Simulation summary

[Zr(C8H4O4)(OH)2(H2O)3](aq) (capped octahedral, singlet, ligand bound by 2 carboxyl O; ligand, in any protonation state: phthalate) was studied in B3LYP-D4/C-PCM with no outer waters, where its shortest Zr–O(carboxyl) bond length equals 2.141 Å, its length of the longest zirconium–carboxyl oxygen bond equals 2.207 Å, its Zr–OH bond length equals 2.007 Å and its bond length R(Zr–OH₂) equals 2.333 Å.